In the lab, O2Si (amorphous) shows a mean surface energy of 0.27 J/m² (surface enthalpy). We ran PBE+D3 on the (110) surface plane of orthorhombic tridymite (O2Si) in C222_1 (4.4 Å thick) (remark: doubtful: it includes the strain energy of another functional's geometry) and found that its surface formation energy is 0.69 J/m².